First-principles data

r2SCAN run on Na₂Pb₃Te₄ (space group C2/m) finished: electronic band gap at the r2SCAN level without SOC = 1.45 eV
r2SCAN run on BaTcH₉ (space group P6₃/mmc) finished: electronic band gap at the r2SCAN level without SOC = 3.84 eV
r2SCAN run on Ca₆AsP₂N (space group P2₁/c) finished: electronic band gap at the r2SCAN level without SOC = 1.61 eV
r2SCAN run on Sb₂O(SO₄)₂ (space group P4₁2₁2) finished: electronic band gap at the r2SCAN level without SOC = 4.78 eV
r2SCAN run on Hg₃TeS₂F₆ (space group P-3m1) finished: electronic band gap at the r2SCAN level without SOC = 1.61 eV
r2SCAN run on Na3Ag5F8 (space group R-3m) finished: electronic band gap at the r2SCAN level without SOC = 0.52 eV
r2SCAN run on C₂₈H₃₂N₆ (space group P-1) finished: electronic band gap at the r2SCAN level without SOC = 3.44 eV
r2SCAN run on RaNb₂O₆ (space group P2₁/c) finished: electronic band gap at the r2SCAN level without SOC = 3.14 eV
r2SCAN run on Ca(OH)Br (space group C2/m) finished: electronic band gap at the r2SCAN level without SOC = 5.35 eV
r2SCAN run on AuScSnS₃ (space group Cmcm) finished: electronic band gap at the r2SCAN level without SOC = 0.67 eV
r2SCAN run on RbScSe2 (space group P63/mmc) finished: electronic band gap at the r2SCAN level without SOC = 1.77 eV
r2SCAN run on Cs₂Li₂P₂Se₆ (space group C2/m) finished: electronic band gap at the r2SCAN level without SOC = 1.80 eV
r2SCAN run on Ba₃Br₂F₄ (space group I4/mmm) finished: electronic band gap at the r2SCAN level without SOC = 5.55 eV
r2SCAN run on Na₂ZrMo₃O₁₂ (space group C2/c) finished: electronic band gap at the r2SCAN level without SOC = 3.13 eV
r2SCAN run on Sr₃CaNb₂O₉ (space group P2₁/c) finished: electronic band gap at the r2SCAN level without SOC = 3.68 eV
r2SCAN run on Tl₂B₂S₅ (space group Cmcm) finished: electronic band gap at the r2SCAN level without SOC = 2.38 eV
r2SCAN run on RbKCdCl₄ (space group I4mm) finished: electronic band gap at the r2SCAN level without SOC = 3.92 eV
r2SCAN run on Cu₂Al₂TeS₃ (space group C2) finished: electronic band gap at the r2SCAN level without SOC = 1.62 eV
r2SCAN run on TaMnFeGe (space group F-43m) finished: electronic band gap at the r2SCAN level without SOC = 0.59 eV
r2SCAN run on Rb3Sr2PaSe6 (space group C2/m) finished: electronic band gap at the r2SCAN level without SOC = 1.99 eV
r2SCAN run on In₇S₁₀ (space group R32) finished: electronic band gap at the r2SCAN level without SOC = 2.08 eV
r2SCAN run on Ba3Al2(PO4)4 (space group P-1) finished: electronic band gap at the r2SCAN level without SOC = 5.78 eV
r2SCAN run on C6ON4 (space group P21/c) finished: electronic band gap at the r2SCAN level without SOC = 4.75 eV
r2SCAN run on Rb₄MgBr₆ (space group R-3c) finished: electronic band gap at the r2SCAN level without SOC = 4.77 eV
r2SCAN run on Rb₄CuAgAs₂ (space group C2/m) finished: electronic band gap at the r2SCAN level without SOC = 1.42 eV
r2SCAN run on RbYCuCl₅ (space group C2/c) finished: electronic band gap at the r2SCAN level without SOC = 2.45 eV
r2SCAN run on K₂Pb₂TeS₂ (space group C2/m) finished: electronic band gap at the r2SCAN level without SOC = 1.07 eV
r2SCAN run on TlYV₂O₈ (space group I-4m2) finished: electronic band gap at the r2SCAN level without SOC = 2.10 eV
r2SCAN run on ordered PbI₁.₅Br₀.₅ (space group P6₃mc) finished: electronic band gap at the r2SCAN level without SOC = 2.61 eV
r2SCAN run on C₈H₁₂BClN₄Se₂Zn (space group P-1) finished: electronic band gap at the r2SCAN level without SOC = 3.55 eV
r2SCAN run on Na₃Li₂AtO₆ (space group C2/m) finished: electronic band gap at the r2SCAN level without SOC = 1.76 eV
r2SCAN run on Li₄B₉S₉ (space group P-1) finished: electronic band gap at the r2SCAN level without SOC = 3.01 eV